{"compound": "SnTeTl2", "space_group": "I-42d, #122", "method": "revTPSS", "enthalpy of formation [eV per atom]": 0.1}
{"compound": "InAl3N3Sb", "space_group": "Pm", "method": "SevenNet-0 (machine-learned potential)", "remark": "doubtful: it relaxed to a cell whose proportions differ from the given one's by over 8%", "enthalpy of formation [eV per atom]": -0.5}
{"compound": "AgMgPd2", "space_group": "P4/mmm, #123", "method": "GGA-PBEsol", "enthalpy of formation [eV per atom]": -0.4}
{"compound": "As2SSc3", "space_group": "P-3m1, #164", "method": "DFT-LDA", "enthalpy of formation [eV per atom]": -1.7}
{"compound": "BaC2Ru2", "space_group": "I4/mmm, #139", "method": "PET-OMat-S (machine-learned potential)", "enthalpy of formation [eV per atom]": 0.1}
{"compound": "HfZn4Zr3", "space_group": "P4/mmm, #123", "method": "vdW-DF3-opt1", "enthalpy of formation [eV per atom]": -0.3}
{"compound": "ScRh2Pt", "space_group": "P4/mmm", "method": "r2SCAN+rVV10", "enthalpy of formation [eV per atom]": -0.8}
{"compound": "Ge2Pb2Sn", "space_group": "Imm2, #44", "method": "optPBE-vdW", "enthalpy of formation [eV per atom]": 0.2}